- HgZnSeTe (R3m), neutral Se-on-Hg antisite, 28-atom cell: DFT (PBEsol) computed E_gap (HOMO-LUMO) 0.000 eV
- hexagonal LaCl3, neutral interstitial Li atom, 24-atom cell, La-rich: MACE-MPA-0 (machine-learned potential) E_form -0.85 eV
- Si3GeSn2 (Imm2): DFT (PBEsol) DOS near EF (about ±0.4 eV) 0.130 states/eV per atom
- SnGe (R-3m, No. 166), (11-20)-oriented surface, 6.6 Å film, hydrogen-capped: PET-OMAD-S (machine-learned potential) surface energy referenced to the bulk and molecular H2 0.297 J/m^2